Calculated properties

Q: What does DFT (r2SCAN) give for the (010) facet of Pd₅Au₄Ag₂ [P-1, no. 2] (9.6 Å film)?
A: The electron work function is 4.99 eV.